1. hydrogen-transfer step H2O* + Me-amd* → OH* + HMe-amd* over Ru(10-11), HMe-amd: N,N'-dimethylacetamidine, Me-amd: N,N'-dimethylacetamidinate: optB88-vdW//rev-vdW-DF2 (remark: the same calculation in rev-vdW-DF2 missed its lab check) activation energy relative to the separately adsorbed reactants 0.43 eV
2. Rh(CH3)(PF3)2* + H* → Rh(PF3)2* + CH4* step on the (110) surface of RhAl with mixed Al/Rh termination: RPBE//rev-vdW-DF2 activation energy relative to the separately adsorbed reactants 0.39 eV
3. reaction RhCp(CO)2* + H* → Rh(CO)2* + CpH* on Rh(111) precovered with 5.1 H per nm², lateral cell area: 1.57 nm²: RPBE//rev-vdW-DF2 (remark: only an estimate, as no saddle converged) activation energy relative to the separately adsorbed reactants 2.44 eV
4. Al(CH3)_ads + H_ads → Al_ads + CH4_ads on the (321) surface of molybdenum: RPBE//rev-vdW-DF2 (remark: a lower path, on which other bonds change too, may exist) activation energy relative to the separately adsorbed reactants 1.74 eV
5. step in which adsorbed CH2CHCH and adsorbed O react to give adsorbed CH2CHC and adsorbed OH on Ir(211): RPBE//rev-vdW-DF2 (remark: a much lower path may exist) activation energy relative to the separately adsorbed reactants 2.25 eV
6. the reaction CH3NC(CH3)NCH2O* + O* → CH3NC(CH3)NCHO* + OH* on Cu(111): optB88-vdW//rev-vdW-DF2 (remark: the same calculation in rev-vdW-DF2 missed its lab check) activation energy relative to the separately adsorbed reactants 0.86 eV
7. reaction AlH3F* + RuF4* → RuHF4* + AlH2F* on the Al-terminated RuAl(100) surface: RPBE//rev-vdW-DF2 (remark: the barrier may be too low, as DFT didn't follow the whole path) activation energy relative to the separately adsorbed reactants 1.89 eV
8. reaction Ta(N(CH3)2)2* + H* → Ta(N(CH3)2)* + HN(CH3)2* on Si-terminated TaSi2(10-12): RPBE//rev-vdW-DF2 activation energy relative to the separately adsorbed reactants 1.11 eV
9. reaction Ta(CH3)3Cl2* + AlH2* → Ta(CH3)3Cl* + AlH2Cl* on the Al-terminated Al3Ta(110) surface: optB88-vdW//rev-vdW-DF2 (remark: the same calculation in rev-vdW-DF2 missed its lab check; an adsorbed state has a lower form, perhaps behind a barrier; the path may rise further; only an estimate, as no saddle converged) activation energy relative to the separately adsorbed reactants 0.08 eV
10. the reaction MoBr4* + Si* → MoBr3* + SiBr* on Si-terminated Mo3Si(110): rev-vdW-DF2 (remark: this method missed its lab check; the saddle has no imaginary mode on a rigid slab; the barrier may be too low, as DFT didn't follow the whole path) activation energy relative to the separately adsorbed reactants 0.48 eV
11. NH3* + O* → NH2* + OH* on Al-terminated θ-CuAl2(001): RPBE//rev-vdW-DF2 activation energy relative to the separately adsorbed reactants 1.01 eV
12. the reaction Si3H8* + Cl* → SiH3SiH2SiH2* + HCl* on Si-terminated NiSi2(111): rev-vdW-DF2 (remark: this method missed its lab check) activation energy relative to the separately adsorbed reactants 1.45 eV